Calculations on Ca2SrTi3O9 (Amm2) with PBEsol+U yield a hole effective mass m<sub>h</sub>* harmonically averaged over directions of 1.178 m_e.